formula, symmetry, method, remark, enthalpy of formation [eV/atom]
LiO2Cl, C2/c, GGA-PBEsol, -, -0.76
Cd2HgZnS4, Pmm2, WC, -, -0.60
Ti2RuRh, Fm-3m, GGA-PBEsol, -, -0.73
CsF₆NaPb, "P312, no. 149", r2SCAN meta-GGA, -, -2.60
Tl2PbI4, C2/m, HSE06 hybrid DFT, doubtful: it relaxed to a cell whose proportions differ from the given one's by over 8%, -0.80
InScGaY2N5, Cm, DFT-LDA, doubtful: it includes the strain energy of another functional's geometry, -1.39
CN₂Nb₃, "Amm2, no. 38", PET-OMat-S (machine-learned potential), -, -0.78
CrMo₃W₂, "Amm2, no. 38", r2SCAN meta-GGA, doubtful: the reference from which the result counts may be unsound, 0.09